[r2SCAN] YNi2Al2 (I4/mmm, #139): heat of formation = -0.60 eV per atom
[r2SCAN] Zr3NbTi2Ge4 (Amm2, #38): average nearest-neighbor distance around Nb (CN = 6) = 2.739 Å
[HSEsol] GdAuCu4 (F-43m, #216), neutral Au vacancy defect, 24-atom cell: N(E) within ~0.4 eV of E_F = 0.348 states/eV per atom, spin polarization near the Fermi level = -1.52 %, net spin magnetic moment per cell = 28.73 μ_B, maximum atom-resolved spin moment = 7.097 μ_B
[MACE-MPA-0 (machine-learned potential)] Sr2CuAsO (P2_1/m, #11): isotropic shear modulus μ (Hill approximation) = 32.06 GPa, Hill-averaged Young's modulus = 80.40 GPa, maximum phonon frequency at Γ (simulation cell) = 411.6 cm⁻¹, Poisson's ratio from the Hill-averaged bulk and shear moduli = 0.254, longitudinal sound velocity v_l (polycrystalline) = 4.377 km s⁻¹, S-wave velocity of the polycrystalline material = 2.514 km s⁻¹
[r2SCAN] TaW2MoP4 (P3m1, #156), P-site S (next to 3 Mo and 3 W), 1 in 16: energy of substitution = 0.75 eV
[r2SCAN+rVV10] MoCoNi2Si5 (Imm2, #44), (010)-oriented surface, 3.8 Å film (remark: doubtful: it includes the strain energy of another functional's geometry): surface energy = 1.96 J/m^2
[WC] Ta2NbMoB4 (Amm2, #38), neutral H interstitial defect, 24-atom cell: N(E) within ~0.4 eV of E_F = 0.326 states/eV per atom
[PET-MAD-S 1.6 (machine-learned potential)] Fr2TaCl6 (Fm-3m, #225), (111)-oriented surface, 18.0 Å film: surface energy = 0.12 J/m^2
[Stillinger-Weber (force field)] HgZn4S3Te2 (Cm): isotropic shear modulus μ (Hill approximation) = 29.35 GPa, Hill-averaged Young's modulus = 78.92 GPa, Poisson's ratio from the Hill-averaged bulk and shear moduli = 0.345, longitudinal sound velocity v_l (polycrystalline) = 4.699 km s⁻¹, S-wave velocity of the polycrystalline material = 2.288 km s⁻¹, Debye temperature from elastic wave velocities = 265.0 K
[r2SCAN] Pb2CGe (R3m, #160), (11-20)-oriented surface, 6.1 Å film: N(E) within ~0.2 eV of E_F = 0.316 states/eV per atom
[r2SCAN] Cd6SSe4Te (C2, #5), (100)-oriented surface, 12.9 Å film: EA = 4.32 eV
[r2SCAN] orthorhombic BaSi2, Si-site Cl (site 1 of 3), 6.25% Cl: net spin magnetic moment per cell = 1 μ_B, maximum atom-resolved spin moment = 0.127 μ_B
[r2SCAN] Ca2Au3Bi (P6/mmm, #191), Ca-site Sc (next to 12 Au and 2 Ca), 1 in 12: energy of substitution = 0.29 eV
[PBEsol] Ba2LaYSe4 (P2/m, #10), neutral Y-on-Ba antisite (site 2 of 2), 32-atom cell, from the pure elements: E_form = 0.78 eV
[SevenNet-0 (machine-learned potential)] SrMg2PtGa (I4mm, #107) (remark: without LO-TO splitting): ω_max(Γ) = 228 cm⁻¹
[LDA] Ti2Ga (Cmcm, #63), (001)-oriented surface, 6.8 Å film (remark: doubtful: it includes the strain energy of another functional's geometry): surface energy = 2.13 J/m^2
[HSE06] NaNiO6I (P312), (11-20) surface, 9.9 Å film: maximum atom-resolved spin moment = 0.834 μ_B
[r2SCAN] wurtzite CdSe (P63mc): unit-cell parameter a = 4.340 Å, lattice constant c = 7.077 Å; vs experimental value: a = 4.299, c = 7.015 Å (300 K)
[r2SCAN] hcp Ag, substitutional Nb impurity, 4.17% Nb: unit-cell parameter a = 2.902 Å, lattice constant c = 4.757 Å, ⟨d_NN⟩ (dopant site, 12-fold coordination) = 2.898 Å
[r2SCAN] Hf2WTiO8 (Cmm2): heat of formation = -3.15 eV per atom
[LDA] ZrTiSnS6, neutral Zr-on-Sn antisite in a sheet, 36-atom cell: EA = 6.09 eV
[r2SCAN] Sr2Rh4ZnSn3 (C222, #21): N(E) within ~0.4 eV of E_F = 0.445 states/eV per atom
[HSE06] W2Al, (11-20) film, about 13 Å thick ({110} on the underlying cubic axes): N(E) within ~0.2 eV of E_F = 0.472 states/eV per atom
[r2SCAN] Zr9Mo3PdRh5 (P312, #149), far pair: minimum Pd–Pd separation = 7.362 Å
[HSE03] Na2Tl3Br5 (C2/m, #12) (remark: doubtful): electron effective mass = 0.47 m₀
[r2SCAN] IrAl3 (Pnma, #62), (100)-oriented surface, 10.6 Å film (remark: doubtful): work function φ = 4.73 eV
[HSE06] ZrTiTe3 (P21/m), (010) surface, 7.6 Å film: EA = 4.48 eV
[HISS] AgHg2AlS4 (I-42m, #121) (remark: doubtful): m_h* (harmonic average over directions) = 0.786 m₀
[HSE06] Ga4NP2As (Pmm2, #25), neutral P-on-N antisite, 32-atom cell, from the pure elements (remark: doubtful: it includes the strain energy of another functional's geometry): E_form = -1.22 eV
[HSE06] ScHfPt4Si2 (Amm2), neutral Hf-on-Pt antisite (site 2 of 2), 32-atom cell, from the pure elements (remark: doubtful: it includes the strain energy of another functional's geometry): E_form = 2.22 eV
[r2SCAN+rVV10] HfS3 (P2_1/m, #11), S-site Co (site 1 of 3), 1 in 24: net spin magnetic moment per cell = 1 μ_B, maximum atom-resolved spin moment = 1.487 μ_B
[PBEsol] MgCr3Fe2O8 (R3m, #160), neutral Fe vacancy defect (4-fold site), 28-atom cell: maximum atom-resolved spin moment = 3.567 μ_B